Calculated properties

## HfSrTe3 (C2/m)
r2SCAN+rVV10 results
b-axis hole effective mass: 0.26 m₀
a-axis hole effective mass: 0.39 m₀
effective mass of holes along c*: 1.8 m₀

## calcia (CaO) (Cmcm)
DFT (r2SCAN) results
mh* (∥ c): 0.43 m₀
b-axis hole effective mass: 3.3 m₀
a-axis hole effective mass: 3.7 m₀

## Y4Zr3O12 (P1)
DFT (r2SCAN) results
m* of holes at 31° from the normal to (001): 5.8 m₀
effective mass of holes at 40° to the b-axis: 8.6 m₀
hole eff. mass (42° from bc-plane normal): 9.3 m₀

## Mn3NbP4O16 (P1)
r2SCAN+U results
mh* (∥ c): 39 m₀

## Hf2Pt2AlSb (I-42d)
DFT (r2SCAN) results
in-plane (ab) hole effective mass: 1.0 m₀
mh* (∥ c): 1.1 m₀

## Cr3AlMg2S8 (R-3m)
DFT (r2SCAN) results
in-plane (ab) hole effective mass: 4.4 m₀
mh* (∥ c): 3.4 m₀

## C2H4N3O4PZn (Pca21)
r2SCAN+rVV10 results
a-axis hole effective mass: 5.9 m₀
b-axis hole effective mass: 7.9 m₀
mh* (∥ c): 9.2 m₀

## CrGaAg2O4 (P-3m1)
r2SCAN+U results
in-plane (ab) hole effective mass: 2.3 m₀
mh* (∥ c): 2.0 m₀

## TlScB2O6 (R-3)
DFT (r2SCAN) results
in-plane (ab) hole effective mass: 1.2 m₀
mh* (∥ c): 2.5 m₀

## C12H12EuNaO12 (C2221)
r2SCAN+rVV10 results
mh* (∥ c): 1.1 m₀

## C24H32N4O6 (P-1)
r2SCAN+rVV10 results
hole effective mass at 9° from [110]: 22 m₀

## CuAgBa2Te2F2 (P-4m2)
DFT (r2SCAN) results
in-plane (ab) hole effective mass: 0.52 m₀

## C14H16O2 (P-1)
r2SCAN+rVV10 results
hole mass 7° off the a-axis: 3.7 m₀
effective mass of holes at 19° to the ac-plane normal: 21 m₀

## Co3Ni2Te3O16 (Cm)
r2SCAN+U results
a-axis hole effective mass: 1.7 m₀
b-axis hole effective mass: 8.9 m₀

## C2H14F4O5SZr (P-1)
r2SCAN+rVV10 results
b-axis hole effective mass: 11 m₀
m* of holes at 6° from the normal to (001): 36 m₀

## Cs2PaU2S6 (C2/m)
r2SCAN+rVV10 results
a-axis hole effective mass: 9.2 m₀
b-axis hole effective mass: 9.3 m₀

## SrTlF5 (C2/c)
DFT (r2SCAN) results
hole effective mass along a*: 1.0 m₀
b-axis hole effective mass: 1.4 m₀

## ThNaKF6 (P-3)
DFT (r2SCAN) results
in-plane (ab) hole effective mass: 16 m₀
mh* (∥ c): 11 m₀

## AgZnS2O8 (C2/m)
DFT (r2SCAN) results
b-axis hole effective mass: 1.4 m₀
hole effective mass at 22° from [101]: 1.5 m₀
hole effective mass at 13° from [10−1]: 2.3 m₀

## C18H12Cl4 (P21/c)
r2SCAN+rVV10 results
b-axis hole effective mass: 5.9 m₀
m* of holes at 4° from the normal to (001): 6.1 m₀
hole mass 4° off the a-axis: 12 m₀

## IrPdLiF6 (P-31c)
DFT (r2SCAN) results
in-plane (ab) hole effective mass: 14 m₀
mh* (∥ c): 7.0 m₀

## CuK3Cs2As2 (P63/mmc)
r2SCAN+rVV10 results
in-plane (ab) hole effective mass: 2.4 m₀
mh* (∥ c): 1.0 m₀

## SrRb2Cl6 (C2/m)
r2SCAN+rVV10 results
b-axis hole effective mass: 5.7 m₀
hole mass 2° off the a-axis: 7.5 m₀
m* of holes at 2° from the normal to (001): 26 m₀

## TiAl10Ba3O20 (C2/m)
DFT (r2SCAN) results
hole effective mass at 24° from [101]: 2.8 m₀
b-axis hole effective mass: 6.0 m₀
valence-band hole effective mass at an angle of 25° to c: 8.0 m₀

## Cd2LaLiO4 (Cmcm)
DFT (r2SCAN) results
mh* (∥ c): 1.1 m₀
a-axis hole effective mass: 2.4 m₀
b-axis hole effective mass: 18 m₀

## Rb8I4Br3Cl (R-3m)
r2SCAN+rVV10 results
in-plane (ab) hole effective mass: 2.9 m₀
mh* (∥ c): 31 m₀

## SiSeS (C2/m)
r2SCAN+rVV10 results
valence-band hole effective mass at an angle of 4° to c: 1.2 m₀
b-axis hole effective mass: 1.3 m₀
hole eff. mass (4° from bc-plane normal): 4.5 m₀

## PaBiS4 (C2/m)
r2SCAN+rVV10 results
valence-band hole effective mass at an angle of 15° to c: 0.44 m₀
b-axis hole effective mass: 0.70 m₀
hole eff. mass (15° from bc-plane normal): 2.0 m₀

## PbTlNa2Cl6 (R3)
r2SCAN+rVV10 results
in-plane (ab) hole effective mass: 4.0 m₀
mh* (∥ c): 14 m₀

## Zr2CeGeO8 (I-42m)
DFT (r2SCAN) results
in-plane (ab) hole effective mass: 3.5 m₀
mh* (∥ c): 0.99 m₀

## SnUTe4 (Cmc21)
r2SCAN+rVV10 results
b-axis hole effective mass: 0.66 m₀
mh* (∥ c): 0.78 m₀
a-axis hole effective mass: 1.3 m₀

## AuCa8Sb5 (I-4)
r2SCAN+rVV10 results
in-plane (ab) hole effective mass: 0.85 m₀
mh* (∥ c): 0.98 m₀